Calculated properties

ωB97M-V/SMD//B3LYP-D4 predicts that the second intermediate in the aqueous cleavage of the Ge-N bond of GeF3-NH2 (a cluster model of the oxidised surface of a nitride of Ge) by F⁻ (3 further explicit waters, etchant at 1 mol/L, associative path; at this point: adduct) has a Wiberg bond order (WBO) of the germanium–nitrogen bond to the leaving group of 0.73, an IAO charge on the central Ge atom of 1.81 e, a leaving-nitrogen IAO charge of -0.90 e and a Wiberg bond index of the newly formed Ge–O bond of 0.79.